[HSE] Rb2HfTe3 (C2/c): calculated smallest valence-to-conduction band separation at the same k-point = 1.85 eV, calculated fundamental gap including spin–orbit effects = 1.73 eV